Computed values

Diffusion of interstitial Hf in zircon (ZrSiO4) (path: the lowest for long-range travel along one line, charge +4) was studied in PBEsol (remark: not checked against measurements), where its lowest principal value of the saddle's elastic dipole less the ground state's orientation average (positive if it expands the crystal) equals -18.4 eV, its middle principal value of the saddle's elastic dipole less the ground state's orientation average (positive if it expands the crystal) equals 6.4 eV and its highest principal value of the saddle's elastic dipole less the ground state's orientation average (positive if it expands the crystal) equals 12.3 eV.
Within r²SCAN on HSE06 geometries, Au on Si's site next to Se on Si's site in diamond cubic Si in Fd-3m (charge +2, spin 1/2, about Cs symmetry, nucleus: Si with 4 Si at 2.34 to 2.37 Å, 6.08 Å from the atom with the most spin, mean of 2 alike) is found to have a net spin on the atom (in its Voronoi cell) of 0.034 electrons.